Calculated properties

r2SCAN+rVV10 run on NbO2Br [Pnma] finished: volumetric mass density = 4.91 g/cm3, energy above the convex hull of competing phases = -11 meV/atom, energy of cohesion = 5.86 eV per atom
DFT (r2SCAN) run on AcRhZn [Pnma] finished: magnetization M = 0.0 Bohr magnetons per atom